DFT results

compound, space group, system, method, result
Fe3Co4Ni5, Pmm2, +1.5% biaxial strain in the (001) plane, PBEsol, density of states N(E) averaged over approximately EF ± 0.4 eV 0.929 states/eV per atom; spin polarisation in the vicinity of the Fermi level -42.13 %; maximum spin magnetic moment on a single atom 2.696 μ_B; ΔE vs. the undeformed cell 3.896 meV/atom; direction-averaged in-plane stress σip (positive for tension) 3.853 GPa
hexagonal Hf6GeAs2, No. 189, P-62m order with 50% unlike pairs, r2SCAN, density of states N(E) averaged over approximately EF ± 0.4 eV 0.373 states/eV per atom
trigonal Nb2Hf3Se9Te, No. 156, on the lattice of Hf3V2Se9Te, HSE06, density of states N(E) averaged over approximately EF ± 0.4 eV 0.276 states/eV per atom
cubic Ag7PrO12, No. 204, -, MS-PBEl, density of states N(E) averaged over approximately EF ± 0.4 eV 0.301 states/eV per atom